When cubic Ag [Fm$\bar{3}$m] (in shear on (110) along [1-10], other stresses relaxed) is calculated with r2SCAN, the d$_{min}$(Ag–Ag) at peak stress (neighbor pairs of the unstrained lattice) is 2.84 Å and the longest Ag–Ag bond length at peak stress (bonds as defined in the unstrained crystal) is 3.04 Å.